{"formula": "Hf2TaSnS8", "sg": "No. 156", "case": "V(S)⁰ center (site 7 of 8), 48-atom cell", "xc": "r2SCAN+SOC", "DOS within ~0.4 eV of EF [states/eV per atom]": 0.277}
{"formula": "YAgAl", "sg": "No. 157", "case": "Al(i)⁰ center, 54-atom cell", "xc": "r²SCAN", "maximum change in position of a host atom [Å]": 3.096}
{"formula": "Sc8As3Se4", "sg": "No. 12", "case": "Sn(As) center (site 2 of 2), 1 in 6", "xc": "HSE", "DOS within ~0.4 eV of EF [states/eV per atom]": 0.364}
{"formula": "MnAu12Ag3", "sg": "P4/mmm", "case": "neutral Mn-on-Au antisite (site 3 of 5), 32-atom cell", "xc": "r²SCAN", "average outward displacement of the defect's nearest neighbors [Å]": -0.025, "maximum change in position of a host atom [Å]": 0.046}
{"formula": "Ru", "sg": "No. 166", "case": "V(Ru)⁰ center (site 1 of 2), 36-atom cell, from the pure elements", "xc": "r²SCAN", "formation energy E_f [eV]": 2.47}
{"formula": "(10-10) Cs5CuAs2 surface", "sg": "No. 166", "case": "8.8 Å film", "xc": "GGA-PBEsol", "surface energy γ [J m-2]": 0.25}
{"formula": "Pt4Zn2SiGe", "sg": "No. 6", "xc": "r²SCAN", "density [g/cm3]": 12.91, "⟨dNN⟩ [Å]": 2.491, "average distance between Si and its 6 nearest neighbours [Å]": 2.459, "average distance between Ge and its 6 nearest neighbours [Å]": 2.486}
{"formula": "ScZr2Al", "sg": "No. 123", "case": "N(i)⁰ center, 32-atom cell", "xc": "r²SCAN", "maximum change in position of a host atom [Å]": 0.031}